{"compound": "step in which adsorbed CCHCHCHC and adsorbed O react to give adsorbed CCHCHCC and adsorbed OH on Mo(110)", "method": "harmonic transition-state theory on optB88-vdW//rev-vdW-DF2", "remark": "the same calculation in rev-vdW-DF2 missed its lab check on barriers", "log10 k_fwd (s⁻¹ per site, unit coverages) at 200 °C": -5.1, "log10 k_fwd (s⁻¹ per site, unit coverages) at 300 °C": -1.9, "log10 k_fwd (s⁻¹ per site, unit coverages) at 400 °C": 0.3, "lg(k_rev/s⁻¹) at 300 °C, site-normalised, unit coverages": 4.8}
{"compound": "CHC* → C2* + H* on Ru(0001) already carrying 3.9 × 10¹⁴ CN/cm²", "system": "periodic surface cell of 1.02 square nanometres", "method": "harmonic transition-state theory on optB88-vdW//rev-vdW-DF2", "remark": "the same calculation in rev-vdW-DF2 missed its lab check on clean surfaces' barriers", "log₁₀ of the forward rate constant k_f (s⁻¹) at 200 °C": -0.3, "log₁₀ of the forward rate constant k_f (s⁻¹) at 300 °C": 2.1, "log₁₀ of the forward rate constant k_f (s⁻¹) at 400 °C": 3.8, "lg(k_rev/s⁻¹) at 300 °C, site-normalised, unit coverages": 8.1}